DFT results

| Crystal | Symmetry | System | Functional | Remark | Result |
|---|---|---|---|---|---|
| monoclinic hafnium oxide | - | H at an interstitial site paired with Sn on the Hf site (Hᵢ–Sn_Hf), total magnetic moment 1 μB for q = 0 and 0 μB for q = -1, metastable configuration at q = -1 | DD-r2SCAN | one charge is never the lowest (negative U); such values missed their lab check | E_rel (q = 0, from the q = -1 geometry) 1.26 eV; S (q = 0, from the q = -1 geometry) 24; effective phonon frequency ħΩ for charge state 0 in the 0/-1 configuration coordinate diagram 47 meV; E_rel (q = -1, from the q = 0 geometry) 1.20 eV; S (q = -1, from the q = 0 geometry) 25; effective phonon frequency ħΩ for charge state -1 in the 0/-1 configuration coordinate diagram 43 meV |
| 4H-silicon carbide | - | Mg on the Si site paired with B on the C site (MgSi–BC), C(h) and Si(h) sites, total moment 0 μB at q = +3 and 1 μB at q = +2, metastable geometry at q = +2 | r2SCAN | it has rearranged away from the named sites; the same atoms are lower as another defect; one charge is never the lowest (negative U); one charge would lose its carrier to a band; such values missed their lab check | E_rel (q = +2, from the q = +3 geometry) 1.64 eV |
| alpha-alumina | - | O-site vacancy paired with C on the O site (VO–CO), total magnetic moment 0 μB for q = +2 and 1 μB for q = +1, metastable configuration at q = +1 | HSE06 | it has rearranged away from the named sites; a lower electronic state was found; such values missed their lab check | E_rel (q = +2, from the q = +1 geometry) 2.09 eV; S (q = +2, from the q = +1 geometry) 35; effective phonon frequency ħΩ for charge state +2 in the +2/+1 configuration coordinate diagram 54 meV; E_rel (q = +1, from the q = +2 geometry) 3.11 eV; S (q = +1, from the q = +2 geometry) 58; effective phonon frequency ħΩ for charge state +1 in the +2/+1 configuration coordinate diagram 50 meV |
| germanium-I | - | Sn substitutional paired with a S substitutional (SnGe–SGe), total magnetization (μB): 0 for q = +2, 1 for q = +1 | r2SCAN | depends on the cell's size; such values missed their lab check | E_rel (q = +2, from the q = +1 geometry) 0.03 eV; S (q = +2, from the q = +1 geometry) 1.8; effective phonon frequency ħΩ for charge state +2 in the +2/+1 configuration coordinate diagram 15 meV; E_rel (q = +1, from the q = +2 geometry) 0.02 eV; S (q = +1, from the q = +2 geometry) 1.7; effective phonon frequency ħΩ for charge state +1 in the +2/+1 configuration coordinate diagram 14 meV |
| bixbyite indium oxide | - | Mg on the In site (MgIn), In site surrounded by 6 O atoms averaging 2.19 Å away, m_tot(q = 0) = 1 μB, m_tot(q = -1) = 0 μB, q = -1 not in its ground-state configuration | HISS | the same atoms are lower as another defect; such values missed their lab check | E_rel (q = 0, from the q = -1 geometry) 1.14 eV; S (q = 0, from the q = -1 geometry) 35; effective phonon frequency ħΩ for charge state 0 in the 0/-1 configuration coordinate diagram 29 meV; E_rel (q = -1, from the q = 0 geometry) 1.57 eV; S (q = -1, from the q = 0 geometry) 39; effective phonon frequency ħΩ for charge state -1 in the 0/-1 configuration coordinate diagram 37 meV |
| w-aluminum nitride | - | N-site vacancy paired with Ca on the Al site (VN–CaAl), total magnetization (μB): 0 for q = 0, 1 for q = -1 | HISS | such values missed their lab check | E_rel (q = 0, from the q = -1 geometry) 0.87 eV; S (q = 0, from the q = -1 geometry) 16; effective phonon frequency ħΩ for charge state 0 in the 0/-1 configuration coordinate diagram 47 meV; E_rel (q = -1, from the q = 0 geometry) 0.87 eV; S (q = -1, from the q = 0 geometry) 15; effective phonon frequency ħΩ for charge state -1 in the 0/-1 configuration coordinate diagram 49 meV |
| ordered Hf₀.₅Zr₀.₅O₂ | Pc | H at an interstitial site paired with an O-site vacancy (Hᵢ–V_O), at an O site coordinated by 1 Hf and 2 Zr (mean distance 2.11 Å), magnetic moment 0 μB in charge state -1 and 1 μB in charge state -2, metastable configuration in charge state -1 | r2SCAN | from an extrapolated curve; such values missed their lab check | E_rel (q = -2, from the q = -1 geometry) 0.76 eV; S (q = -2, from the q = -1 geometry) 23 |
| InGaZnO4 | P2/m | W on In's site next to a vacancy of Ga, with its cations ordered, on the In site with 6 O neighbours at a mean 2.19 Å, net spin 2 μB at charge +2 and 1 μB at charge +1 | r2SCAN | one charge would lose its carrier to a band; from an extrapolated curve; such values missed their lab check | E_rel (q = +2, from the q = +1 geometry) 0.44 eV; S (q = +2, from the q = +1 geometry) 13 |
| diamond cubic silicon | - | Pt substitutional paired with a C substitutional (PtSi–CSi), total magnetization (μB): 0 for q = 0, 1 for q = -1 | HSE06 | such values missed their lab check | E_rel (q = 0, from the q = -1 geometry) 0.11 eV; S (q = 0, from the q = -1 geometry) 5.1; effective phonon frequency ħΩ for charge state 0 in the 0/-1 configuration coordinate diagram 22 meV; E_rel (q = -1, from the q = 0 geometry) 0.11 eV; S (q = -1, from the q = 0 geometry) 5.0; effective phonon frequency ħΩ for charge state -1 in the 0/-1 configuration coordinate diagram 21 meV |
| alpha-quartz SiO2 | P3221 | S on O's site next to Sn on Si's site, net spin 1 μB at charge +3 and 0 μB at charge +2, in a metastable form at charge +3 | HSE06 | it has rearranged away from the named sites; one charge is never the lowest (negative U); an unsure charge correction; such values missed their lab check | E_rel (q = +3, from the q = +2 geometry) 1.14 eV; S (q = +3, from the q = +2 geometry) 39; effective phonon frequency ħΩ for charge state +3 in the +3/+2 configuration coordinate diagram 22 meV; E_rel (q = +2, from the q = +3 geometry) 1.27 eV; S (q = +2, from the q = +3 geometry) 44; effective phonon frequency ħΩ for charge state +2 in the +3/+2 configuration coordinate diagram 22 meV |
| beta-Ga2O3 | C2/m | Al on Ga's site next to a vacancy of O, on the O site with 3 Ga neighbours at a mean 1.91 Å and the Ga site with 6 O neighbours at a mean 2.00 Å, net spin 0 μB at charge +2 and 1 μB at charge +1, in a metastable form at charge +2 | HISS | one charge is never the lowest (negative U); the pair isn't bound at some charges; from an extrapolated curve; such values missed their lab check | E_rel (q = +1, from the q = +2 geometry) 2.19 eV |
| monoclinic zirconia | P2₁/c | N on the O site (NO), O site surrounded by 3 Zr atoms averaging 2.09 Å away, m_tot(q = +2) = 1 μB, m_tot(q = +1) = 0 μB, q = +1 not in its ground-state configuration | HISS | it has rearranged away from the named sites; one charge is never the lowest (negative U); such values missed their lab check | E_rel (q = +2, from the q = +1 geometry) 1.85 eV; S (q = +2, from the q = +1 geometry) 60; effective phonon frequency ħΩ for charge state +2 in the +2/+1 configuration coordinate diagram 28 meV; E_rel (q = +1, from the q = +2 geometry) 1.34 eV; S (q = +1, from the q = +2 geometry) 38; effective phonon frequency ħΩ for charge state +1 in the +2/+1 configuration coordinate diagram 30 meV |
| cubic diamond (carbon) | - | W substitutional (WC), total magnetization (μB): 0 for q = -2, 1 for q = -3 | HISS | an unsure charge correction; such values missed their lab check | E_rel (q = -2, from the q = -3 geometry) 0.26 eV; S (q = -2, from the q = -3 geometry) 8.0; effective phonon frequency ħΩ for charge state -2 in the -2/-3 configuration coordinate diagram 33 meV; E_rel (q = -3, from the q = -2 geometry) 0.50 eV; S (q = -3, from the q = -2 geometry) 15; effective phonon frequency ħΩ for charge state -3 in the -2/-3 configuration coordinate diagram 34 meV |
| antiferrodistortive strontium titanate | - | Ti-site vacancy (VTi), total magnetic moment 0 μB for q = 0 and 1 μB for q = -1, metastable configuration at q = 0 | HISS | a lower electronic state was found; one charge is never the lowest (negative U); depends on the cell's size; may include a distortion of the host itself; such values missed their lab check | E_rel (q = 0, from the q = -1 geometry) 1.28 eV; S (q = 0, from the q = -1 geometry) 48; effective phonon frequency ħΩ for charge state 0 in the 0/-1 configuration coordinate diagram 22 meV; E_rel (q = -1, from the q = 0 geometry) 1.60 eV; S (q = -1, from the q = 0 geometry) 50; effective phonon frequency ħΩ for charge state -1 in the 0/-1 configuration coordinate diagram 27 meV |